Computed values

At the transition-state theory on optB88-vdW//r2SCAN+rVV10 level, MoF6 adsorbed on a full inhibitor layer of acetylacetone (enol) (bound by Hacac → C5H7O2* + ½ H2; 3.4 per nm²) on clean TiN(100) surface (at a gas pressure of 10 Pa, in a 1.78 nm² simulation cell) (remark: not checked against measurements; each molecule is taken to wait as the bound ion; its electronic state is in doubt; the adsorbed precursor is ionized, so this holds only at about one per cell; with estimated vibrations) shows a base-10 logarithm of the equilibrium fractional coverage of the intact adsorbate at 400 °C, without reactions of 0.0.

According to transition-state theory on r2SCAN+rVV10, tetrakis(dimethylamido)hafnium adsorbed on a full inhibitor layer of butanal (bound by butanal → C4H7O* + ½ H2; 4.0 per nm²) on clean W(110) (at a gas pressure of 10 Pa, in a 1.48 nm² simulation cell) (remark: not checked against measurements; with estimated vibrations) has a base-10 logarithm of the equilibrium fractional coverage of the intact adsorbate at 250 °C, without reactions of -9.2.

According to transition-state theory on r2SCAN+rVV10, tetrakis(dimethylamido)hafnium adsorbed on a full inhibitor layer of butyltrihydroxysilane (bound by Si(nBu)(OH)3 + H* → SiC4H11O2* + H2O; 2.8 per nm²), less one molecule per cell, on a-SiO2 with a surface OH coverage of 4.1 per nm² (at a gas pressure of 10 Pa, in a 1.45 nm² simulation cell) (remark: not checked against measurements; a better pose may have been missed; one patch of a glass that a learned potential made; the slab has a lower form; with estimated vibrations) has a base-10 logarithm of the equilibrium fractional coverage of the intact adsorbate at 250 °C, without reactions of -8.5.

According to transition-state theory on rev-vdW-DF2//r2SCAN+rVV10, 1,2,4-triazole adsorbed on amorphous Si3N4 with surface densities of 4.3 NH2 and 4.3 NH per nm² (at a gas pressure of 10 Pa, in a 1.16 nm² simulation cell) (remark: not checked against measurements; one patch of a glass that a learned potential made; the slab has a lower form) has a base-10 logarithm of the equilibrium fractional coverage of the intact adsorbate at 250 °C, without reactions of -3.9.